Computed values

Compound	Symmetry	Theory	Elastic Debye temperature [K]
NaIrS2	P-3m1, trigonal	HISS	339.2
La2ScAg	P4mm, tetragonal	DFT (PBEsol)	199.0
ordered Mg0.25Hg0.75S	I-42m, tetragonal	DFT (PBEsol)	183.7
AlIn2AuO6	P-1, triclinic	DFT (PBEsol)	445.7
HfZrZnIn	P4mm, tetragonal	HSE03	255.0
WMo2Al	Ama2, orthorhombic	DFT (PBEsol)	470.7
Sc3Zr	P4/mmm, tetragonal	r2SCAN meta-GGA	304.2
BaSrCuAg	F-43m	DFT (PBEsol)	176.8
W2Cu	P-3m1, trigonal	HSE06 hybrid DFT	317.8
BeZn4Te5	R3m, rhombohedral	DFT (PBEsol)	238.8
CsMgAs	P4/nmm, tetragonal	BEEF-vdW	190.4
TaTi2Co9	P-3m1, trigonal	EAM (force field)	384.5